Compound & Case & Method & Remark & Quadrupole coupling C_Q of ¹¹⁵In [MHz] \\
\hline
underdense amorphous InGaZnO4 of density 4.75 g/cm³ & In atom (bonded to 4 O; 3.66 Å from the defect) at an O vacancy (charge +2; the missing O was bonded to 1 In, 1 Ga and 2 Zn; nearest metals Zn at 2.0 Å, Ga at 2.1 Å, Zn at 2.1 Å, In at 2.9 Å and Zn at 3.1 Å) & HSE06 on r²SCAN geometries & such values missed their lab check, which had only other elements; a learned potential made the glass & -406 \\